Simulation summary

Within SG4, Be3Hg5S6Se2 (No. 156) is found to have a volume of 21.5 Å³/atom.

MgY2GeO6 (No. 148) was studied in PBEsol, where its bulk modulus equals 137 GPa.

Ti3Ge (No. 223) was studied in r2SCAN (remark: without LO-TO splitting), where its highest zone-center phonon equals 351 cm-1.

Sr8CoIrAu2 (No. 139) was studied in PBEsol, where its longitudinal speed of sound in a polycrystal equals 2.778 km/s, its transverse speed of sound in a polycrystal equals 1.393 km/s and its elastic Debye temperature equals 145.3 K.

Within LDA, WZrS2Se2 (No. 156) (+1.6% biaxial strain in the (0001) plane, other dimensions held) is found to have a density of states within about 0.2 eV of the Fermi level of 0.313 states/eV per atom.

Within LDA, Cs2V2TeSSe4 (No. 1) is found to have a formation energy of -0.85 eV/atom.

Within PBEsol, BaGa (No. 63) is found to have a density of 5.229 g/cm³, a mean distance to the nearest neighbour of 2.955 Å, a lattice constant a of 5.222 Å, a lattice constant b of 11.18 Å, a lattice constant c of 4.506 Å and a mean distance from the Ga site to its 2 nearest neighbours of 2.537 Å.

Within r2SCAN, Rh2CoAl4 (No. 166) is found to have a volume of 14.1 Å³/atom.

BiSbOSe2 (No. 36) was studied in r2SCAN, where its density equals 6.917 g/cm³, its mean distance to the nearest neighbour equals 2.458 Å, its lattice constant a equals 3.908 Å, its lattice constant b equals 16.49 Å, its lattice constant c equals 7.518 Å and its mean distance from Bi to its nearest neighbour equals 2.281 Å.

BeTe (No. 216) was studied in AM05 (remark: doubtful: it includes the strain energy of another functional's geometry), where its energy relative to the wurtzite structure equals -4.29 meV/atom.

Within TM, MnNbAl (No. 194) (on the lattice of TiNbAl) is found to have a magnetic moment of 0.86 μB/atom.

CuHg2AlS4 (I-42m) was studied in r2SCAN, where its theoretical smallest direct gap equals 0.566 eV.

Within TM, ZrCuSn (No. 187) is found to have a formation energy of -0.47 eV/atom.

Within HSE06, GaSe (No. 58) is found to have a theoretical band gap of 1.88 eV. Experimentally, GaSe (ε) has a band gap of 2.0 eV (298 K, direct).

LaZnGa (Ima2) was studied in PBEsol, where its longitudinal speed of sound in a polycrystal equals 4.122 km/s, its transverse speed of sound in a polycrystal equals 2.454 km/s and its elastic Debye temperature equals 290.3 K.

Within PBEsol, PtAu3 (No. 12) (+1.2% biaxial strain in the (001) plane) is found to have a volume of 16.5 Å³/atom.

NiPd3Zn4As4 (No. 215) was studied in PBEsol, where its bulk modulus equals 121 GPa.

Within PET-OMat-S (machine-learned potential), TiAl3 (No. 194) is found to have a highest zone-centre vibration of the computed cell of 347.7 cm⁻¹.

KNaC2N2 (No. 15) was studied in PBEsol, where its shear modulus (Hill average) equals 6.55 GPa, its Young's modulus (Hill average) equals 17.56 GPa, its highest zone-centre vibration of the computed cell equals 2099 cm⁻¹, its Poisson's ratio (Hill average) equals 0.341, its longitudinal speed of sound in a polycrystal equals 4.009 km/s and its transverse speed of sound in a polycrystal equals 1.971 km/s.

Within PBEsol, Zn2Hg2SSe2Te (No. 25) is found to have a formation energy of -0.38 eV/atom.

Rh3Pd3Zn3InGa2 (No. 35) was studied in r2SCAN, where its volume equals 14.3 Å³/atom.

CoBiTe (No. 31) was studied in PBEsol, where its volume equals 21.6 Å³/atom.

Cs2HfCl4Br2 (No. 12) (+3% biaxial strain in the (100) plane) was studied in PBEsol, where its volume equals 33.2 Å³/atom.

Lu2Y2GaN5 (R-3m) was studied in PBE0, where its volume equals 13.0 Å³/atom.